Simulation summary

According to PBEsol+DMFT, a phosphorus dopant on a nitrogen site in As1 N1 V3 [Cmcm] (1 of 6 replaced) has a largest persistent d-electron local moment in the paramagnet of 0.368 μB and a largest equal-time local magnetic moment of any d shell of 1.906 μB.
According to PBEsol+DMFT, β-Nb2C [P-31m] has a largest persistent d-electron local moment in the paramagnet of 0.051 μB and a largest equal-time local magnetic moment of any d shell of 1.690 μB.
At the PBEsol+DMFT level, Au substituting for Mn in HMnNiO3 [Cmc21] (1 in 4) shows a largest persistent d-electron local moment in the paramagnet of 3.913 μB and a largest equal-time local magnetic moment of any d shell of 3.992 μB.
According to PBEsol+DMFT, a germanium dopant on an aluminum site in Al1 Co4 La1 [P6̄m2] (1 of 6 replaced) has a largest persistent d-electron local moment in the paramagnet of 0.902 μB and a largest equal-time local magnetic moment of any d shell of 1.645 μB.
At the PBEsol+DMFT level, C substituting for Ni in NiTa2O6 [P42/mnm] (1 in 4) shows a largest persistent d-electron local moment in the paramagnet of 1.875 μB and a largest equal-time local magnetic moment of any d shell of 1.912 μB.
According to PBEsol+DMFT, a perovskite NaCoF₃(1 0 0) slab (thickness t = 5.6 Å) (remark: not the ground state) has a largest persistent d-electron local moment in the paramagnet of 2.936 μB and a largest equal-time local magnetic moment of any d shell of 2.947 μB.
According to PBEsol+DMFT, a neutral nickel vacancy (next to 12 Ni) in Ni7 V1 [Fm3̄m] (32-atom supercell) has a largest persistent d-electron local moment in the paramagnet of 0.405 μB and a largest equal-time local magnetic moment of any d shell of 1.953 μB.
At the PBEsol+DMFT level, a nickel dopant on a cobalt site in Co1 Fe3 Nb2 [R3̄m] (1 of 4 replaced) shows a largest persistent d-electron local moment in the paramagnet of 0.923 μB and a largest equal-time local magnetic moment of any d shell of 2.038 μB.
According to PBEsol+DMFT, a neutral palladium vacancy in As1 Mn1 Pd1 Pt4 [P4/mmm] (28-atom supercell) has a largest persistent d-electron local moment in the paramagnet of 4.153 μB and a largest equal-time local magnetic moment of any d shell of 4.231 μB.
At the PBEsol+DMFT level, Ni12 W1 Zn3 [P4/mmm] shows a largest persistent d-electron local moment in the paramagnet of 0.240 μB and a largest equal-time local magnetic moment of any d shell of 1.037 μB.
At the PBEsol+DMFT level, TlCrO2Cl2 [Pmm2] shows a largest persistent d-electron local moment in the paramagnet of 2.971 μB and a largest equal-time local magnetic moment of any d shell of 3.121 μB.
At the PBEsol+DMFT level, a bismuth dopant on a manganese site in manganese aluminum [Pm3̄m] (1 of 16 replaced) shows a largest persistent d-electron local moment in the paramagnet of 2.872 μB and a largest equal-time local magnetic moment of any d shell of 3.166 μB.
According to PBEsol+DMFT, a chromium dopant on a manganese site in Mn1 Pt1 Se4 [C2/m] (1 of 6 replaced) (remark: not the ground state) has a largest persistent d-electron local moment in the paramagnet of 3.465 μB and a largest equal-time local magnetic moment of any d shell of 3.667 μB.
At the PBEsol+DMFT level, a La2 Mg1 Nb1 O6(112̄0) slab [R3̄] (thickness t = 5.7 Å) shows a largest persistent d-electron local moment in the paramagnet of 0.679 μB and a largest equal-time local magnetic moment of any d shell of 1.473 μB.
According to PBEsol+DMFT, a neutral oxygen vacancy (next to 4 Mg and 2 V) in Mg3 O4 V1 [P2/c] (32-atom supercell) has a largest persistent d-electron local moment in the paramagnet of 2.945 μB and a largest equal-time local magnetic moment of any d shell of 3.051 μB.
At the PBEsol+DMFT level, C1 Cr1 Ga1 Ta1 [P6̄m2] shows a largest persistent d-electron local moment in the paramagnet of 0.692 μB and a largest equal-time local magnetic moment of any d shell of 2.084 μB.
According to PBEsol+DMFT, a hafnium dopant on a niobium site (site 1 of 2) in Mo4 Nb3 Ti1 [Pmmm] (16.7% Hf doping) has a largest persistent d-electron local moment in the paramagnet of 0.148 μB and a largest equal-time local magnetic moment of any d shell of 1.771 μB.
At the PBEsol+DMFT level, Co2 Ni1 Pd6 [Fmmm] shows a largest persistent d-electron local moment in the paramagnet of 1.861 μB and a largest equal-time local magnetic moment of any d shell of 1.994 μB.
According to PBEsol+DMFT, a platinum dopant on a nickel site in As1 Fe1 Ni1 [P6̄2m] (1 of 9 replaced) (remark: not the ground state) has a largest persistent d-electron local moment in the paramagnet of 1.675 μB and a largest equal-time local magnetic moment of any d shell of 2.249 μB.
At the PBEsol+DMFT level, an orthorhombic dicobalt silicide(1 1 0) slab (thickness t = 5.8 Å) shows a largest persistent d-electron local moment in the paramagnet of 0.826 μB, a largest equal-time local magnetic moment of any d shell of 1.540 μB and a quasiparticle mass renormalization of 2.086.
At the PBEsol+DMFT level, Hf1 Mo1 Nb2 O6 [R3] shows a largest persistent d-electron local moment in the paramagnet of 1.321 μB and a largest equal-time local magnetic moment of any d shell of 1.879 μB.
At the PBEsol+DMFT level, a hafnium dopant on a calcium site in scheelite-type calcium molybdenum oxide (1 of 4 replaced) shows a largest persistent d-electron local moment in the paramagnet of 0.811 μB and a largest equal-time local magnetic moment of any d shell of 1.640 μB.
At the PBEsol+DMFT level, Cu2 Ti1 W5 [P4̄m2] shows a largest persistent d-electron local moment in the paramagnet of 0.226 μB, a largest equal-time local magnetic moment of any d shell of 1.597 μB and a quasiparticle mass renormalization of 1.053.
According to PBEsol+DMFT, a Cr1 Cs1 Te2(112̄0) slab [R3̄m] (thickness t = 4.1 Å) has a largest persistent d-electron local moment in the paramagnet of 3.488 μB and a largest equal-time local magnetic moment of any d shell of 3.706 μB.